Computed values

[r2SCAN+D3(BJ)-ATM] WBa3O5Cl2 in P2_1/m, neutral Cu in an interstitial position (Cu_{i}), supercell size: 44 atoms: M_tot per cell = 1 μB, largest atomic spin magnetic moment = 0.383 μB
[DFT-PBEsol] CrBa3O5 in I4/mcm, neutral O vacancy (VO) (next to 6 Ba), supercell size: 36 atoms: M_tot per cell = 10 μB, largest atomic spin magnetic moment = 1.674 μB
[AM05] YLiCs2I6 in Fm-3m, neutral Li vacancy (VLi), supercell size: 40 atoms (remark: doubtful): M_tot per cell = 0.350 μB, largest atomic spin magnetic moment = 0.031 μB
[DFT-PBEsol] SnGa2MgO6 in R3, neutral Mg vacancy (VMg), supercell size: 40 atoms: M_tot per cell = 2 μB, largest atomic spin magnetic moment = 0.284 μB
[DFT (r2SCAN)] Rb2AgCoCl6 in Fm-3m, Sn substituting for Co, 1 in 4: M_tot per cell = 7 μB, largest atomic spin magnetic moment = 2.461 μB
[DFT-PBEsol] Hg2Zn6S5Se3 in R3m, As substituting for Se (site 1 of 3), 1 in 9 (remark: doubtful): M_tot per cell = 0.247 μB, largest atomic spin magnetic moment = 0.051 μB
[rVV10] I in P2/c, neutral single vacancy (VI) (site 2 of 2), supercell size: 32 atoms: M_tot per cell = 0.991 μB, largest atomic spin magnetic moment = 0.160 μB
[DFT-PBEsol] HfZrO4 in I41md, neutral Cu interstitial, 24-atom cell: M_tot per cell = 0.969 μB, largest atomic spin magnetic moment = 0.107 μB